YAgS₂ (P3m1) was studied in PBEsol, where its length of lattice vector a equals 4.002 angstrom, its lattice parameter c equals 6.428 angstrom, its mass per unit volume equals 4.858 g cm⁻³ and its mean distance to the closest neighbouring atom equals 2.529 angstrom.
When TiTe2 (P-3m1) is measured, a = 3.764 Å (CdI2 type, X-ray diffraction) and the density is 6.34 g/cm³ (hexagonal). 1T-TiTe2 (P-3m1) was studied in r²SCAN+D3(BJ), where its length of lattice vector a equals 3.782 angstrom, its lattice parameter c equals 6.537 angstrom, its mass per unit volume equals 6.215 g cm⁻³, its mean distance to the closest neighbouring atom equals 2.760 angstrom and its mean interatomic distance between tellurium and its 3 nearest neighbouring atoms equals 2.760 angstrom.
In experiments on MgSe (rock salt, Fm-3m) at ambient pressure, a = 5.462 Å and the density is 4.2 g/cm³. Within r²SCAN, NaCl-type magnesium selenide (at 3 GPa) is found to have a length of lattice vector a of 5.389 angstrom, a mass per unit volume of 4.382 g cm⁻³, a mean distance to the closest neighbouring atom of 2.695 angstrom, a shortest bond length from Se to its first coordination sphere of 2.695 angstrom, a longest Se bond length in the first coordination shell of 2.695 angstrom and a ΔV/V of -4.030 %.
Experiment gives SrSnO3 (perovskite, Pnma) a density of 6.434 g/cm³ (from unit-cell volume). strontium stannate (SrSnO₃) (Imma) was studied in r²SCAN, where its length of lattice vector a equals 5.717 angstrom, its cell parameter along the b axis equals 8.050 angstrom, its lattice parameter c equals 5.763 angstrom, its mass per unit volume equals 6.368 g cm⁻³, its mean distance to the closest neighbouring atom equals 2.145 angstrom and its shortest bond length from Sr to its first coordination sphere equals 2.501 angstrom.
Within HSE06, InAl₂NAs₂ (Imm2) is found to have a length of lattice vector a of 3.871 angstrom, a cell parameter along the b axis of 11.35 angstrom, a lattice parameter c of 5.362 angstrom, a mass per unit volume of 4.689 g cm⁻³, a mean distance to the closest neighbouring atom of 2.127 angstrom and a shortest bond length from N to its first coordination sphere of 1.869 angstrom.
MoNb₂W₃ (P4/mmm) was studied in r²SCAN, where its length of lattice vector a equals 3.200 angstrom, its lattice parameter c equals 9.646 angstrom, its mass per unit volume equals 14.01 g cm⁻³, its mean distance to the closest neighbouring atom equals 2.764 angstrom and its mean interatomic distance between molybdenum and its 8 nearest neighbouring atoms equals 2.745 angstrom.
Within PBEsol, NaCeOsH6 (F-43m) (at 8 GPa) is found to have a length of lattice vector a of 6.905 angstrom, a mass per unit volume of 7.250 g cm⁻³, a mean distance to the closest neighbouring atom of 1.876 angstrom and a mean distance between the cerium site and the 12 closest atoms of 2.441 angstrom.
MoCo₂ (Cmcm) (at 15 GPa) was studied in r²SCAN, where its length of lattice vector a equals 2.554 angstrom, its cell parameter along the b axis equals 13.04 angstrom, its lattice parameter c equals 4.037 angstrom, its mass per unit volume equals 10.56 g cm⁻³, its mean distance to the closest neighbouring atom equals 2.483 angstrom and its shortest bond length from Mo to its first coordination sphere equals 2.478 angstrom.